According to DFT-r2SCAN, amorphous La2O3-SiO2 (37.9 mol% La2O3, balance SiO2) (remark: a learned potential made the glass) has a zero-frequency dielectric constant of 16.2. According to DFT-r2SCAN, amorphous Ta2O5-BaO-ZrO2-SiO2 (33.8 mol% BaO, 20.3 mol% ZrO2 and 10.8 mol% SiO2, balance Ta2O5) (remark: a learned potential made the glass) has a zero-frequency dielectric constant of 16.6. According to r2SCAN+rVV10, amorphous Si0.64Al0.16B0.1Ca0.1OxNy (N/(N+O) = 0.28) (remark: a learned potential made the glass) has a ρ of 2.733 g/cm^3, a Young's modulus of 117 GPa, a cation coordination number (mean) of 4.19, an average distance between bonded atoms of 1.803 Å and a ΔEf of -2.43 eV/atom. At the DFT-r2SCAN level, amorphous Y2O3-Al2O3-HfO2 (34.9 mol% Y2O3 and 23.8 mol% Al2O3, balance HfO2) (remark: a learned potential made the glass) shows a zero-frequency dielectric constant of 16.6.